Calculated properties

the aqueous cleavage of the Ge-O bond of GeH(GeH3)2-OH (a cluster model of germanium) by H3PO4, 3 further explicit waters, etchant at 1 mol/L, associative path by B3LYP-D4/C-PCM (remark: this method missed its lab check; rough, as its top isn't a saddle) -> Gibbs free energy rise ΔG (25 °C, between the two barrier-defining points of ωB97M-V) 42.7 kJ mol⁻¹
a-InGaZnO4 (cooling rate 270 K/ps), O atom (bonded to 2 In and 1 Ga; 3.22 Å from the defect) at an O vacancy (charge 0; the missing O was bonded to 2 In and 1 Ga; nearest metals Ga at 1.6 Å, In at 1.7 Å, In at 2.5 Å, In at 3.5 Å and In at 3.5 Å) by r²SCAN (remark: not checked against measurements; a learned potential made the glass; with the core hole its sign may differ) -> initial-state O 1s core-level binding energy shift relative to the O average in the defect-free film -0.13 eV, initial-state oxygen 1s core-electron binding energy minus that of the same atom without the defect -0.10 eV
near-interface Si2O≡Si• center with added Cl in HfO2/Si(001), 0.6 Å deep in Si, interface 2, bottom Si(001)/HfO2 interface by r²SCAN (remark: one site in one model; the site was built around H, so may be tight; a lower structure may be missing; not checked against measurements) -> Cl binding energy at fixed charge state q = 0 (free-atom reference, positive = bound) 4.22 eV, chlorine binding energy referenced to the free atom for a Fermi level at the silicon valence band edge (positive when bound) 4.21 eV, BE relative to gas-phase atomic Cl (EF = (EC + EV)/2 of Si, positive = favorable binding) 4.22 eV, binding energy Eb with respect to a free Cl atom (EF at the Si CBM, Eb > 0 if bound) 4.21 eV
BH3 adsorbed on hydroxylated anatase TiO2(001), with 4.7 terminal OH per nm², coverage 0.78 per nm², reacted: split into BH (on O) and H2 (unbound), 2 B-H bonds opened and 1 H-H bond formed by rev-vdW-DF2//r²SCAN+rVV10 (remark: not checked against measurements; electrons probably enter the slab's conduction band, so it's sensitive to the cell and method; the real surface's reconstruction is left out; counts from the monomer, though the vapour can be largely dimers; other products may be lower) -> reactive adsorption energy relative to the gas-phase molecule (negative = exothermic) -1.48 eV
gaseous Ba(dmap)2, dmap: 1-dimethylamino-2-propoxo by PBE0-D3(BJ) -> d_Ba-O (central atom-ligand bond) 2.340 Å, d_Ba-N (central atom-ligand bond) 2.874 Å, IAO net atomic charge on the central barium atom 1.88 e, q(Ba) of the central atom from Bader analysis 1.55 e
Hf(NEtMe)4 adsorbed on bare Ir(111), coverage 0.63 per nm², intact by vdW-DF2 -> shortest bond length between an Hf atom of the adsorbate and an Ir atom of the surface 3.00 Å
zinc blende gallium monoarsenide (F-43m), silicon dopant on an arsenic site (SiAs), defect charge of -1 by r²SCAN -> diagonal element of the isotropic on-site force-constant matrix of Si 13.2 eV/Å²
α-germanium(II) telluride (R3m), lead dopant on a germanium site (PbGe), each chemical potential set to the energy per atom of the pure element by r²SCAN+rVV10 with HSE06 band edges (remark: not checked against measurements) -> formation energy for EF in the middle of the band gap -0.55 eV, thermodynamically stable charge state at EF = E_VBM + Eg/2 0.00 e
rutile GeO2 (P42/mnm), Sb on Ge's site, charge +1 by r²SCAN (remark: such values missed their lab check) -> initial-state chemical shift of the O 1s binding energy with respect to the defect-free host, averaged over 6 atoms located 2.0 Å from the center of the defect 0.74 eV, initial-state chemical shift of the Ge 2p binding energy with respect to the defect-free host, averaged over 2 atoms located 2.9 Å from the center of the defect 0.41 eV, initial-state chemical shift of the O 1s binding energy with respect to the defect-free host, averaged over 4 atoms located 3.3 Å from the center of the defect 0.35 eV, initial-state chemical shift of the O 1s binding energy with respect to the defect-free host, averaged over 3 atoms located 3.5 Å from the center of the defect 0.27 eV
InNiY (P-62m), r²SCAN geometry by r²SCAN -> ⟨vF⟩ 4.15 ×10⁵ m/s
elementary step CCCC* + * → CCC* + C* on Mo(321) by optB88-vdW//rev-vdW-DF2 (remark: the same calculation in rev-vdW-DF2 missed its lab check; the saddle has no imaginary mode on a rigid slab) -> transition-state energy relative to the adsorbed reactant 0.94 eV
alpha-quartz silicon(IV) oxide, defect pair of a potassium interstitial defect and a carbon dopant on a silicon site (K(i)–C(Si)), charge +1, C1 symmetry, local vibrational mode: the highest of 4 by r²SCAN (remark: may depend on the cell's size and k-points; may lie within the host's longitudinal optical band) -> kinetic energy distribution (KED) fraction for the C atom in the defect 0.32, fractional contribution to the mode's kinetic energy from the larger contributor of 2 oxygen atoms 1.36 Å from the defect's carbon 0.08, proportion of the vibrational mode's kinetic energy carried by an O neighbour 1.36 Å away from the C of the defect (lesser share of 2 such neighbours) 0.07, kinetic energy distribution (KED) fraction for one oxygen atom in the vicinity of the defect 0.06, angle between the c axis and the displacement of the defect C atom 31 degrees
a-In–Ga–Zn–O with cation ratio In:Ga:Zn = 4:2:3, O atom (bonded to 2 In and 1 Ga; 2.92 Å from the defect) at interstitial H (charge +1; as a hydroxyl; nearest metals Zn at 2.3 Å, Zn at 2.4 Å, Zn at 2.4 Å, In at 2.5 Å and Ga at 3.0 Å) by LAK on r²SCAN geometries (remark: such values missed their lab check; a learned potential made the glass) -> ¹⁷O C_Q 4.73 MHz
a free-standing (100) film of 6 cation layers cut from θ (C2/m) Al2O3, indexed on a 11.8 × 2.9 × 5.6 Å cell, 2×1 cell, with 2 HF taken up on each face per 33 Å² cell by r²SCAN+rVV10 (remark: not checked against measurements) -> E_surf (mean of both faces, relative to the crystal and free HF at 0 K) -0.28 J/m², E_rel (refs. bulk R-3c α phase and free HF, 0 K) 29.5 meV per cation, energy of the crystal that it was cut from relative to the bulk α (corundum, R-3c) phase 76.9 meV per cation, energy of adsorption on the initially bare film, per HF (negative when energetically favoured) -1.299 eV
reactant adduct in the vapor-phase ligand-exchange step NbI5 + AlH3 → NbHI4 + AlH2I, singlet state by PBE0-D3(BJ)//ωB97X-D3(BJ) (remark: not checked against measurements) -> enthalpy relative to the separated reactants at 298 K -47.9 kJ mol⁻¹
H2S on β-Si3N4(0001) with surface coverages of 6.0 NH2/nm² and 6.0 NH/nm², molecularly adsorbed at 0.67 per nm² by ωB97M-V//r²SCAN+rVV10 (remark: not checked against measurements) -> adsorption energy, negative when adsorption is favourable -0.28 eV
amorphous oxide of In and Ga in the atomic ratio 1:2, O atom (bonded to 2 In and 1 Ga; 3.27 Å from the defect) at interstitial H (charge +1; as a hydroxyl; nearest metals Ga at 2.5 Å, In at 2.6 Å, In at 2.6 Å, In at 2.9 Å and In at 2.9 Å) by r²SCAN (remark: such values missed their lab check; a learned potential made the glass; includes a lasting rearrangement of the glass) -> ¹⁷O C_Q 5.30 MHz, EFG tensor asymmetry 0.43
Ge(100)-(2×1), with one H on each dimer atom, band of the symmetric Hf-Cl stretch of Cl bonded to Hf (one mode per cell) at the reacting site after the step Ge-H* + HfCl4 → Ge-HfCl3* + HCl, 1.3 nm² cell by rev-vdW-DF2 (remark: the product may have lower forms) -> mean bond length ⟨r⟩ of the stretching bonds 2.313 Å
wz-GaN with a cation-site Y concentration of 4.17%, stress-free, single Ga46Y2N48 special quasirandom structure, lowest-barrier path found without constraints for polarization reversal in 48 formula units by r²SCAN+rVV10 (remark: not checked against measurements) -> energy barrier to polarisation reversal, ΔEb 112.3 meV per formula unit
Br atom elimination from BOBr upon gas-phase electron capture to leave the BO⁻ anion by B2GP-PLYP-D3(BJ)//ωB97X-D3(BJ) (remark: not checked against measurements) -> thermochemical reaction threshold ΔE(0 K) 1.90 eV
interstitial Cl in non-crystalline In-Zn oxide of metal ratio In:Zn = 2:1, for EF at the CB minimum and ½Cl2 as the reservoir, at the position where Cl settles at charge -1 as chloride, with bond distances of 2.61 Å to Zn and of 2.69 and 2.91 Å to In by HISS (remark: a learned potential made the glass; not checked against measurements; one site in one model) -> energy of formation for charge state -1 -1.13 eV
aqueous half-reaction [Co(C2H8N2)(H2O)4]³⁺ + e⁻ ⇌ [Co(C2H8N2)(H2O)4]²⁺, ligand, in any protonation state: ethylenediamine by ωB97M-V/SMD//B3LYP-D4 with 12 explicit outer waters (remark: the method's mean absolute error on like measurements is 0.19 V) -> standard electrode potential vs SHE 1.16 V
the reaction AlHI* → AlH* + I* on Al/Co-terminated CoAl(110) by optB88-vdW//rev-vdW-DF2 (remark: the same calculation in rev-vdW-DF2 missed its lab check) -> transition-state energy relative to the adsorbed reactant 0.57 eV
diamond cubic elemental silicon, technetium interstitial defect (Tc(i)), total magnetization (μB): 0 for q = +1, 1 for q = 0 by HISS (remark: this method missed its lab check) -> (+/0) level relative to the valence band maximum 0.81 eV, (+/0) level's depth below the conduction band minimum 0.61 eV